First-principles data

compound  symmetry  case  theory  remark  result
spinel MnFe2O4  Fd-3m, no. 227  -  HSE06, on the structure from r2SCAN+U  -  ε_∞ (HSE06) 5.33
orthorhombic Th3Cd2C  Cmmm, no. 65  -  r²SCAN  -  Drude plasma frequency calculated with r2SCAN 3.61 eV; ρ(300 K) for 8 nm × 8 nm wire from r2SCAN 47.2 μΩ cm; Ziman resistivity ρ_e-ph at T = 77 K (r²SCAN) 11.49 μΩ cm; τ_Drude (300 K, r2SCAN) 7.0 fs; phonon-limited (1/ρ)(dρ/dT) at T = 300 K 0.350 % per K; ratio of the largest to the smallest principal resistivity calculated with r2SCAN 1.97
rhombohedral HgIn2Ga2As4S  R3m, no. 160  -  r2SCAN+rVV10  -  elastic shear modulus 30 GPa; E-modulus 78 GPa
orthorhombic Ta5V  Cmmm, no. 65  -  r2SCAN, from the optical spectrum  -  Drude plasma frequency 5.60 eV
tetragonal Tl2SnTe5  I4/mcm, no. 140  -  r2SCAN+rVV10, with independent particles  -  optical constant k of the film at 248 nm 2.66; refractive index n of the film at 248 nm 1.54
tetragonal SrMg14ZnO16  P4/mmm, no. 123  -  Boltzmann equation in r2SCAN  -  average frequency-normalised phonon linewidth at 300 K (Boltzmann transport, r2SCAN) 9.85 %
Hf4PdC3  R-3m  -  Boltzmann equation in r2SCAN  without scattering by electrons; metallic, and in good metals electrons carry most of the heat; the lattice part leaves out scattering by electrons, so may be too high  κ_ph anisotropy ratio (max/min, 300 K, r2SCAN-BTE) 2.56; smallest eigenvalue of the κ_L tensor at 300 K (r2SCAN-BTE) 2.56 W m⁻¹ K⁻¹; lattice thermal conductivity (κ_xx + κ_yy + κ_zz)/3 at 300 K (r2SCAN, BTE) 5.22 W m⁻¹ K⁻¹
rhombohedral SiTe  R3m, no. 160  temperature: 300  r2SCAN+rVV10  without scattering by electrons  LTC in the direction of easiest heat flow at 300 K from the phonon Boltzmann equation at the r2SCAN level 7.33 W m⁻¹ K⁻¹; isotopically pure average lattice thermal conductivity at 300 K (r2SCAN, BTE) 6.85 W m⁻¹ K⁻¹; lattice thermal conductivity along the a axis at 300 K from the Boltzmann transport equation with r2SCAN 7.33 W m⁻¹ K⁻¹; lattice thermal conductivity along the b axis at 300 K (BTE, r2SCAN) 7.33 W m⁻¹ K⁻¹; c-axis lattice thermal conductivity at 300 K from the Boltzmann transport equation with r2SCAN 5.42 W m⁻¹ K⁻¹